| Crystal | Case | Functional | Remark | E_seg,min (from a bulk Ru substitutional site, negative if bound) [eV] |
|---|---|---|---|---|
| Ge at the (10-11)[1-210] symmetric tilt grain boundary in hcp Ru | one solute atom per 0.66 nm² | r2SCAN meta-GGA | this method missed its lab check | -0.71 |